Calculated properties

diamond cubic Si, As-vacancy complex, charge 0, spin 1/2, about Cs symmetry, nucleus: Si with 4 Si at 2.36 Å, 5.91 Å from the atom with the most spin / r2SCAN on HSE06 geometries / net spin on the atom (in its Voronoi cell) 0.016 electrons
4H-SiC, Si-on-C antisite defect neighboring a C-site vacancy, 4H polytype, charge +1, spin 1/2, on the quasi-cubic site of C and the quasi-cubic site of C, about C1 symmetry, nucleus: Si with 3 C at 1.84 to 1.88 Å, with the most spin / r2SCAN on HSE06 geometries / net spin on the atom (in its Voronoi cell) 0.223 electrons